Calculated properties

chalcopyrite CuInTe2, substitutional tin on the indium site (Sn_In) / r2SCAN+rVV10 with HSE06 band edges / (0/+1) defect level above the top of the valence band: 0.64 eV / (0/+1) defect level below the bottom of the conduction band: 0.38 eV / (-1/0) defect level above the top of the valence band: 0.98 eV / (-1/0) defect level below the bottom of the conduction band: 0.04 eV
Cu2ZnSiS4 (Pc, #7), substitutional aluminum on the silicon site (Al_Si) / r2SCAN with HSE06 band edges / (-1/0) defect level above the top of the valence band: 0.17 eV / (-1/0) defect level below the bottom of the conduction band: 2.88 eV
alpha-Al2O3, substitutional hafnium on the aluminum site (Hf_Al) / HSE06 / (0/+1) defect level above the top of the valence band: 6.77 eV / (0/+1) defect level below the bottom of the conduction band: 1.33 eV / (-1/0) defect level above the top of the valence band: 7.43 eV / (-1/0) defect level below the bottom of the conduction band: 0.67 eV
ScWN3 (R3c), Eu on Sc's site / r2SCAN with HSE06 band edges (remark: further charges may be stable) / (-1/0) defect level above the top of the valence band: 1.82 eV / (-1/0) defect level below the bottom of the conduction band: 0.62 eV
ullmannite-type BiIrSe, substitutional bromine on the selenium site (Br_Se) / HSE06 (remark: further charges may be stable) / (0/+1) defect level above the top of the valence band: 1.18 eV / (0/+1) defect level below the bottom of the conduction band: 0.00 eV
LiTiF5 (C2/c, #15), substitutional magnesium on the lithium site (Mg_Li) / r2SCAN with HSE06 band edges (remark: further charges may be stable) / (0/+1) defect level above the top of the valence band: 4.34 eV / (0/+1) defect level below the bottom of the conduction band: 2.04 eV
hexagonal La2O3 (P-3m1, #164), fluorine–vacancy complex (F_O–Va_O) / HSE06 / (+2/+3) defect level above the top of the valence band: 3.55 eV / (+2/+3) defect level below the bottom of the conduction band: 1.75 eV / (+1/+2) defect level above the top of the valence band: 4.06 eV / (+1/+2) defect level below the bottom of the conduction band: 1.25 eV / (-1/+1) defect level above the top of the valence band: 4.83 eV / (-1/+1) defect level below the bottom of the conduction band: 0.48 eV
BaCuSeF (P4/nmm, #129), vacant copper site (Va_Cu) / r2SCAN with HSE06 band edges / (-1/0) defect level above the top of the valence band: 0.10 eV / (-1/0) defect level below the bottom of the conduction band: 2.45 eV